DFT results

According to r2SCAN+DMFT on the frontier bands at 600 K, LiVO2 (space group I41/amd) (bands: r2scan, kelvin: 600) has an instantaneous local moment √⟨m_z²⟩ from DMFT for the frontier bands of 1.99 Bohr magnetons. At the r²SCAN level, trigonal C1 Cr3 Zn2 (space group P3̄m1, no. 164) shows a magnetic moment per atom of 0.0 μ_B/atom. According to HSE06, TlBiTe2 (space group R-3m) has an average volume per atom of 36 Å³/atom. At the GW (G₀W₀@r2SCAN) level, RbK3O2 (space group P-4m2) (start: r²SCAN) shows a calculated Eg of 3.4 eV. Experiment gives B1 Nb1 (δ, orthorhombic, Cmcm) a density of 7.57 g/cm³ (theoretical density). According to r²SCAN, hexagonal B1 Nb1 (space group P6₃/mmc, no. 194) has a calculated density of 7.25 g cm⁻³, a formation energy ΔEcp relative to the most competing phases of 200 meV atom⁻¹, a cohesive energy Ec of 6.96 eV atom⁻¹ and a Fermi-level density of states of 0.30 per eV per atom. According to r²SCAN, Ac2VReO6 (space group Fm-3m) has a largest atom-resolved magnetic moment of 1.80 Bohr magnetons and a saturation magnetic polarisation Js of 0.00 T. At the r2SCAN+U level, cubic Cs2 F6 Ga1 Mo1 (space group Fm3̄m, no. 225) shows a calculated density of 4.70 g cm⁻³ and a formation energy ΔEcp relative to the most competing phases of 112 meV atom⁻¹. At the GGA-PBE level, tetragonal Ge1 Np1 O4 (space group I4₁/amd, no. 141) shows a largest atom-resolved magnetic moment of 2.64 Bohr magnetons, a saturation magnetic polarisation Js of 0.42 T and a ferromagnetic stabilization energy relative to the lowest competing magnetic order of 11 meV per magnetic atom.